Crystal & Symmetry & Case & Method & Remark & Result \\
\hline
elemental silicon & No. 227 & Se substituting for Si at the (111) coherent twin boundary, net charge 0, measured from its energy on the bulk site & PBEsol on rescaled r²SCAN geometries (VASP) & not checked against measurements & site energy at 1.2 Å from the fault center (hexagonal stacking) 0.025 eV; site energy at 2.0 Å from the fault center (cubic stacking) -0.124 eV \\
germanium & No. 227 & Al substituting for Ge at the (111) coherent twin boundary, net charge -1, measured from its energy on the bulk site & HSE06 on r²SCAN geometries (VASP) & not checked against measurements & site energy at 1.2 Å from the fault center (hexagonal stacking) 0.005 eV; site energy at 2.1 Å from the fault center (cubic stacking) 0.006 eV; site energy at 4.5 Å from the fault center (cubic stacking) -0.002 eV \\
carborundum & No. 186 & substitutional Tl on the Si site at the (4,1) stacking fault on the (0001) plane, 4H crystal, Zhdanov numbers ordered toward the Si face, Q = -1, vs. the same defect on a hexagonal bulk site on the energetically favored side of the polar fault & r²SCAN (VASP) & not checked against measurements; uncertain by about 0.005 eV from the potential step across the fault & site energy ΔE in a cubic stacking environment, 0.3 Å from the centre of the planar defect towards the cation-terminated face 0.019 eV; relative energy of the site in a cubic-stacked layer 2.2 Å from the fault centre towards the anion-terminated face 0.089 eV; relative energy of the site with local hexagonal stacking 2.8 Å from the fault midplane on the cation-face side -0.071 eV; relative energy of the site in a cubic-stacked layer 4.7 Å from the fault centre towards the anion-terminated face 0.162 eV; relative energy of the site in a cubic-stacked layer 9.8 Å from the fault centre towards the anion-terminated face 0.160 eV \\
gallium monoarsenide & No. 216 & Y substituting for Ga at the (111) coherent twin boundary, rotational twin, q = 0, referenced to the corresponding bulk site & r²SCAN (VASP) & not checked against measurements & site energy E_site in hexagonal (ABA) stacking at a distance of 1.2 Å from the central plane of the fault in the anion-face direction -0.078 eV; site energy ΔE in a cubic stacking environment, 2.0 Å from the centre of the planar defect towards the cation-terminated face -0.123 eV; relative energy of the site in a cubic-stacked layer 4.5 Å from the fault centre towards the anion-terminated face 0.000 eV; site energy ΔE in a cubic stacking environment, 5.3 Å from the centre of the planar defect towards the cation-terminated face 0.000 eV \\
gallium monophosphide & No. 216 & tin replacing phosphorus at the intrinsic stacking fault on the (111) plane, charge state -1, relative to its bulk site on the lower-energy side of the polar fault & HSE06 on r²SCAN geometries (VASP) & not checked against measurements; uncertain by about 0.005 eV from the potential step across the fault & site energy E_site in hexagonal (ABA) stacking at a distance of 0.4 Å from the central plane of the fault in the anion-face direction -0.039 eV; relative energy of the site with local hexagonal stacking 2.8 Å from the fault midplane on the cation-face side -0.030 eV \\
aluminium & No. 225 & Ta substituting for Al at the (111) coherent twin boundary, bulk site taken as the zero of energy & PBEsol on rescaled r²SCAN geometries (VASP) & not checked against measurements; the reference site may not be converged & site energy at 0.0 Å from the fault center (hexagonal stacking) -0.054 eV; site energy at 2.3 Å from the fault center (cubic stacking) 0.149 eV \\